Calculated properties

Q: What does r2SCAN, harmonic give for Ba2Sc2O5 (Ima2)?
A: The r2SCAN frequency of the lowest optical mode at Γ (negative values denote imaginary frequencies) is 85 1/cm, the r2SCAN maximum zone-center phonon frequency without the nonanalytic correction is 720 1/cm, the lowest wavenumber of the cell-doubling phonons calculated with r2SCAN (negative if imaginary) is 49 1/cm, the frequency of the most unstable phonon mode from r2SCAN (negative, or 0 if all modes are stable) is 0 1/cm, the highest frequency in the r²SCAN phonon dispersion is 734 1/cm and the mean vibrational frequency from the r²SCAN functional is 285 1/cm.

Task: estimate the r²SCAN result for Ca7O16TiZr4 (Cm).
Answer: mass density 4.34 g/cm³, energy relative to competing phases 54 meV atom⁻¹ and cohesive energy per atom 6.52 eV/atom

Q: What does HSE06+D3 give for PtS2 (R-3m)?
A: The total magnetic moment per atom is 0.00 Bohr magnetons per atom.

Task: estimate the r²SCAN result for the Al3Hf3N(211) surface (Fd-3m).
Answer: specific surface energy 1.89 J/m2

Task: estimate the r²SCAN result for MgP2 (P41212).
Answer: total magnetic moment per atom 0.00 Bohr magnetons per atom

Experimentally, Zr2Si (I4/mcm) has a formation enthalpy of -210 kJ/mol (298 K).
Task: estimate the r²SCAN result for Zr2Si (I4/mcm).
Answer: E_form -0.83 eV/atom

Q: What does r2SCAN+rVV10 give for InSbSe (Pnma)?
A: The electron effective mass in the lightest direction is 0.14 m0, the heaviest principal electron mass is 0.28 m0, the energy separation to the next conduction band at the CBM is 0.43 eV, the minimum energy separation to the next conduction band for states near the CBM is 0.28 eV, the energy separation between the CBM and the opposite-spin conduction band edge is 0.00 eV and the m_h* along the lightest direction is 0.50 m0.

Task: estimate the the study of adsorption in HSE06+D4 (starting from r2SCAN's structures) result for the CaNbO4(110) surface (P-1).
Answer: E_ads of OH (HSE06+D4) 0.77 eV

Q: What does r2SCAN+U give for Na3Ni2SbO6 (C2/m)?
A: The modulus of elasticity in shear is 75 GPa and the modulus of elasticity is 187 GPa.

Task: estimate the r²SCAN result for NNbTa2 (P4/nmm).
Answer: B_0 244 GPa

Task: estimate the HSE result for BaCaO6SrW (Pc).
Answer: calculated lowest direct bandgap 4.54 eV

Task: estimate the the study of doping limits (r2SCAN+rVV10, against HSE06's band edges) result for Ba2GeSb4S10 (P42/mbc).
Answer: n-type Fermi-level pinning position below the conduction band edge 0.36 eV, p-type Fermi-level pinning energy above the valence-band maximum 0.28 eV and larger of the doping-limit offsets E_C − E_lim(n) and E_lim(p) − E_V 0.36 eV

Task: estimate the r²SCAN result for Ta2S3 (P21/m).
Answer: B_0 95 GPa

Q: What does r²SCAN give for GeNbRh (Pnma)?
A: The E_form is -0.67 eV/atom.

Q: What does r2SCAN+rVV10 give for AgRb2Se4V (Fddd)?
A: The modulus of elasticity in shear is 8 GPa and the modulus of elasticity is 22 GPa.

Task: estimate the r2SCAN+rVV10 result for 2H-NbS2 (P63/mmc).
Answer: energy of exfoliation 22.88 meV/Å²

Q: What does r²SCAN give for SiTeS (C2/m)?
A: The total magnetic moment per atom is 0.00 Bohr magnetons per atom.

Q: What does r²SCAN give for Al24C24OZr6 (P31m) (ISPIN = 1)?
A: The mass density is 3.85 g/cm³, the cohesive energy per atom is 5.95 eV/atom and the density of states at the Fermi energy is 0.231 per eV per atom.

Q: What does G₀W₀@r2SCAN (with r2SCAN's spin-orbit coupling added) give for Ag2CdS2Se2Sn (C2)?
A: The calculated E_g^dir (G0W0+SOC) is 0.98 eV and the calculated offset of the smallest direct gap above the band gap in G0W0 with SOC is 0.00 eV.

Q: What does r2SCANh give for Cd8Ge7SiP16 (I-4) (no spin)?
A: The E_form is -0.20 eV/atom.

Task: estimate the r2SCAN+U+rVV10 result for Cs2MnCl4F2 (I4/mmm).
Answer: largest atom-resolved magnetic moment 2.68 μ_B, magnetisation μ_0M 0.00 T and min(E_non-FM) − E_FM -3 meV per magnetic atom

Q: What does r²SCAN give for the Ce3Te4(332) surface (I-43d)?
A: The specific surface energy is 0.53 J/m2.

Q: What does r²SCAN give for Cr4GaNi15 (I4/m)?
A: The modulus of elasticity in shear is 101 GPa and the modulus of elasticity is 259 GPa.

Task: estimate the r²SCAN result for Mg3N4Np (P2/c).
Answer: B_0 152 GPa

Task: estimate the PBE0 result for Mg8O32P8Sr3V (P-3).
Answer: V/N 13.4 Å³ per atom

Q: What does HSE give for dolomite-type B2O6SnSr (R-3)?
A: The calculated VBM–CBM gap is 5.79 eV.

Q: What does r²SCAN give for the Ge3Hf3Ta2(10-11) surface (P63/mcm)?
A: The electron work function is 3.81 eV.

Q: What does r2SCAN+rVV10 give for FMnSbSr (P4/nmm)?
A: The largest atom-resolved magnetic moment is 4.09 μ_B, the magnetisation μ_0M is 0.00 T and the min(E_non-FM) − E_FM is -355 meV per magnetic atom.

Q: What does HSE06 with spin-orbit coupling where it matters, averaged at 300 K, over all directions give for BeCd3Se4 (I-42m)?
A: The average hole effective mass (HSE06) is 0.73 m0.

Q: What does r²SCAN give for AlCo8 (I4/mmm)?
A: The mass density is 8.31 g/cm³, the cohesive energy per atom is 4.65 eV/atom and the density of states at the Fermi energy is 0.58 per eV per atom.

Task: estimate the r²SCAN result for the Ga8Gd7O24Y(12-1) surface (Cm).
Answer: specific surface energy 1.40 J/m2

Task: estimate the r²SCAN result for Cu3PSe2S2 (Cmm2) (no spin).
Answer: E_form -0.10 eV/atom